Compound; Space group; Case; Functional; Result
WMoNb2Se8; Pmm2, #25; -; rVV10; "density of states within about 0.4 eV of the Fermi energy 0.567 states/eV per atom; polycrystalline shear modulus in the Voigt-Reuss-Hill approximation 25.67 GPa; Hill-averaged Young's modulus 65.38 GPa; Γ-point frequency of the computational cell's topmost phonon branch 299.7 cm^-1; mixing enthalpy with respect to Pmma NbMoSe4 and Pmma NbWSe4 -0.030 meV per atom; Poisson's ratio from the Hill-averaged bulk and shear moduli 0.273"
Ti3Nb2Hf2C7; R-3m, #166; boron atom occupying a carbon lattice site (next to 3 Hf and 3 Nb), 4.76% B; mBEEF; density of states within about 0.4 eV of the Fermi energy 0.205 states/eV per atom
TiAu2Al; Fm-3m; -; HSE06; density of states within about 0.4 eV of the Fermi energy 0.346 states/eV per atom
Pd9Zr2Ge; P4/mmm, #123; neutral germanium antisite on the palladium site (site 2 of 4), 24-atom cell; HSE06; density of states within about 0.4 eV of the Fermi energy 0.398 states/eV per atom
CsMnVCl6; P312; neutral O interstitial, 27-atom cell; HSE06; "density of states within about 0.4 eV of the Fermi energy 0.304 states/eV per atom; spin polarization around the Fermi energy 100 %; cell spin magnetic moment 19 Bohr magnetons; max. atomic spin moment m_s 4.596 Bohr magnetons"
Sc5Sb3S; P-31m, #162; -; r²SCAN; density of states within about 0.4 eV of the Fermi energy 0.681 states/eV per atom
Ni3Si4; P-1, #2; neutral nickel vacancy defect (8-fold site), 35-atom cell; LDA; density of states within about 0.4 eV of the Fermi energy 0.331 states/eV per atom
Ni4Ru; I4/m, #87; neutral nickel vacancy defect, 30-atom cell; HSE06; density of states within about 0.4 eV of the Fermi energy 0.733 states/eV per atom